Calculated properties

compound, space group, case, theory, lowest zone-center optical phonon frequency (negative if imaginary) [1/cm]
ZrPd2Zn, I4/mmm, -, DFT-PBEsol, 129.6
MgCd2PbSSe3, Pm, on the lattice of MgCd2HgSSe3, DFT-HSE06, 17.27